formula & system & functional & remark & ¹⁷O QCC (C_Q) [MHz] \\
\hline
low-density a-InGaZnO$_{4}$ model with ρ = 5.24 g·cm⁻³ & O atom (bonded to 3 Ga; to 3 Ga and 1 Zn without the defect; 2.69 Å from the defect) at an O vacancy holding one H (charge +1; as H on metal; the missing O was bonded to 2 In and 1 Ga; nearest metals In at 2.0 Å, Ga at 2.0 Å, In at 2.1 Å, Ga at 3.0 Å and In at 3.5 Å) & HSE06 on r²SCAN geometries & such values missed their lab check; a learned potential made the glass & -3.85 \\